Computed values

Compound & Theory & Result \\
\hline
hexagonal V2AlC(0001) on monoclinic ScAl3N4(010) [wurtzite (11-20)] & r2SCAN+rVV10 & shortest distance across the interface 2.13 Å; dipole potential step across the interface 2.58 eV \\
cubic ZrRu(100) on pyrochlore Ca2Ta2O7(100) & r2SCAN+rVV10 & shortest distance across the interface 2.03 Å; dipole potential step across the interface 0.62 eV \\
orthorhombic PtGe(001) on orthorhombic SrZrO3(010) & r2SCAN+rVV10 & shortest distance across the interface 1.88 Å; dipole potential step across the interface 1.72 eV \\
orthorhombic InGaN2(010) [wurtzite (10-10)] on trigonal SiO2(10-10) & r2SCAN+rVV10 & shortest distance across the interface 1.76 Å \\
orthorhombic AuSn4(010) on hexagonal CdS(10-10) & r2SCAN+rVV10 & shortest distance across the interface 2.62 Å; dipole potential step across the interface -0.54 eV \\
orthorhombic NiSi(111) on monoclinic Cu2SiS3(010) & r2SCAN+rVV10 & shortest distance across the interface 2.13 Å; dipole potential step across the interface -0.81 eV \\
δ-Ni2Si(101) on rhombohedral Sb2Te3(0001) & r2SCAN+rVV10 & shortest distance across the interface 2.40 Å; dipole potential step across the interface 0.53 eV \\
orthorhombic Ru2Si(001) on cubic PbTiO3(100) & r2SCAN+rVV10 & shortest distance across the interface 1.78 Å; dipole potential step across the interface 0.59 eV \\
I4/mcm Co2B(101) on P63/mmc BN(0001) & r2SCAN+rVV10 & shortest distance across the interface 2.53 Å; dipole potential step across the interface 1.05 eV \\
SiC(110) (F-43m) on rhombohedral B6As(10-11) & r2SCAN+rVV10 & shortest distance across the interface 1.69 Å; dipole potential step across the interface -0.51 eV \\
cubic ErSb(100) on hexagonal Ba4Ta2O9(0001) & r2SCAN+rVV10 & shortest distance across the interface 3.59 Å; dipole potential step across the interface 0.69 eV \\
bcc Mo(111) on orthorhombic GeSe(100) & r2SCAN+rVV10 & shortest distance across the interface 2.43 Å; dipole potential step across the interface -0.10 eV \\
orthorhombic NiGe(001) on scheelite-type CaZnF4(001) & r2SCAN+rVV10 & shortest distance across the interface 1.88 Å; dipole potential step across the interface 0.37 eV \\
cubic LuRh2(110) on 1:2 ordered perovskite Ba3MgNb2O9(11-20) & r2SCAN+rVV10 & shortest distance across the interface 2.14 Å; dipole potential step across the interface 0.88 eV \\
tetragonal Sn(101) on β-NaN3(01-12) & r2SCAN+rVV10 & shortest distance across the interface 2.97 Å; dipole potential step across the interface 0.45 eV \\
P42/mnm RuO2(100) on I4/mmm La2O2Te(103) & r2SCAN+rVV10 & shortest distance across the interface 2.08 Å; dipole potential step across the interface 1.62 eV \\
Cmcm FeAl6(001) on P63mc CdSe(10-10) & r2SCAN+rVV10 & shortest distance across the interface 2.38 Å; dipole potential step across the interface 0.01 eV \\
I4/mcm CuAl2(110) on F-43m AlAs(110) & r2SCAN+rVV10 & shortest distance across the interface 2.39 Å; dipole potential step across the interface -0.21 eV \\
monoclinic TaSb2(20-1) on rhombohedral LaAlO3(10-14) & r2SCAN+rVV10 & shortest distance across the interface 2.08 Å; dipole potential step across the interface 0.96 eV \\
α-Ti3AlC2(0001) on cubic GaN(111)A & r2SCAN+rVV10 & shortest distance across the interface 1.97 Å; dipole potential step across the interface -1.41 eV \\
α-MoB(001) on tetragonal InGaP2(112) [zincblende (110)] & r2SCAN+rVV10 & shortest distance across the interface 1.94 Å; dipole potential step across the interface 0.16 eV \\
orthorhombic Pd2B(010) on orthorhombic YF3(111) & r2SCAN+rVV10 & shortest distance across the interface 2.28 Å; dipole potential step across the interface 0.31 eV \\
P63mc Ru7B3(10-10) on Pnma GeSe(100) & r2SCAN+rVV10 & shortest distance across the interface 2.37 Å; dipole potential step across the interface 0.72 eV \\
P42/n Nb3Si(100) on Fm-3m MgS(100) & r2SCAN+rVV10 & shortest distance across the interface 2.55 Å; dipole potential step across the interface 0.51 eV \\
monoclinic MoO2(010) on cubic ZrO2(111) & r2SCAN+rVV10 & shortest distance across the interface 1.80 Å; dipole potential step across the interface 1.08 eV \\
cubic TaC(100) on tetragonal ScVO4(110) & r2SCAN+rVV10 & shortest distance across the interface 2.03 Å; dipole potential step across the interface -1.49 eV \\
orthorhombic Mo2C(010) on orthorhombic FeSe2(010) & r2SCAN+rVV10 & shortest distance across the interface 2.21 Å; dipole potential step across the interface -0.35 eV \\
L10 NbIr(100) on monoclinic La2Si2O7(011) & r2SCAN+rVV10 & shortest distance across the interface 2.09 Å; dipole potential step across the interface 3.43 eV \\
marcasite-type NiSb2(010) on 4H SiC(11-20) & r2SCAN+rVV10 & shortest distance across the interface 2.03 Å; dipole potential step across the interface -0.58 eV \\
Pnma Ni2Ge(001) on R3m GeTe(11-20) & r2SCAN+rVV10 & shortest distance across the interface 2.30 Å; dipole potential step across the interface 0.02 eV \\
rhombohedral Bi(01-12) on cubic CsF(100) & r2SCAN+rVV10 & shortest distance across the interface 3.62 Å; dipole potential step across the interface 0.48 eV \\
tetragonal CoGa3(001) on cubic CdS(110) & r2SCAN+rVV10 & shortest distance across the interface 2.22 Å; dipole potential step across the interface 0.21 eV \\